Mg2IrGa (P63/mmc), (0001) surface by r2SCAN+rVV10 -> surface energy 1.05 J/m2
monoclinic CsZn₄(BO₃)₃ (P2/c, #13) by r2SCAN -> bulk modulus 72 GPa
triclinic KMoTe₂ (P1̄, #2) by r2SCAN+rVV10 -> cell volume per atom 27.0 Å³/atom
orthorhombic Mg₂CdTeSe₂ (Pmn2₁, #31) by r2SCAN+rVV10 -> shear modulus of elasticity 16 GPa, E 42 GPa
cubic Si₃As₄O₁₂ (I4̄3d, #220) by r2SCAN -> shear modulus of elasticity 32 GPa, E 67 GPa
tetragonal LiMg₄Zn₂AlTe₈ (I4̄m2, #119) by r2SCAN -> bulk modulus 37 GPa
monoclinic ZrTaVCo₃Sn₂Bi (Cm, #8) by r2SCAN -> cell volume per atom 17.7 Å³/atom
orthorhombic ordered Mg₀.₅Zn₀.₅O (Pna2₁, #33) by DD-RSH-CAM with spin-orbit coupling -> calculated band gap 5.74 eV; vs lab value: Mg0.5Zn0.5O (alloy): band gap = 4.5 eV (film)
TiRh3Al2 (P-3m1) by r2SCAN -> shear modulus of elasticity 54 GPa, E 149 GPa
orthorhombic Ag₄Cd₂Al₃ (Amm2, #38) by r2SCAN -> net spin moment 0.00 μB/atom
triclinic Au₂In₂₂Ge₉S₄₄ (P1̄, #2) by r2SCANh -> cell volume per atom 22.8 Å³/atom
tetragonal RbRh₈Al₆Te₂ (P4/mmm, #123) by r2SCAN -> surface energy for the energetically favored orientation and termination 0.25 J/m2, work function Φ for the most stable facet and termination 1.23 eV
ReI3 (Pmmn) by r2SCAN+rVV10 -> ΔHf 0.08 eV per atom; vs lab value: ReI3 (phase not stated): formation enthalpy = -10 kJ/mol (single crystal, 298 K)
Pd3S (Cmcm), neutral S vacancy by r2SCAN -> change in total cell magnetization due to one vacancy 0.00 μB
hexagonal InAl₂Sb₃ (P6₃mc, #186) by r2SCAN+rVV10 -> shear modulus of elasticity 28 GPa, E 72 GPa
tetragonal SrAg₂GeS₄ (I4̄2m, #121), (100)-oriented surface by r2SCAN+rVV10 -> valence band maximum below the vacuum level 5.37 eV